formula	space group	method	average volume per atom [Å3/atom]
LiZn$_4$As$_3$	R$\bar{3}$m	DFT-PBE	19.6